Formula	Case	Functional	Remark	Position of the 0/-1 level above the valence-band top of orthorhombic Hf0.5Zr0.5O2 [eV]
O vacancy with added H near the interface of orthorhombic Hf0.5Zr0.5O2(100) on amorphous SiO2	0.3 Å from interface 1, on the orthorhombic Hf0.5Zr0.5O2 side	TASK	one site in one model; a metastable level in HSE06; includes a wider rearrangement of the stack; the same calculation in HSE06 missed its lab check	3.13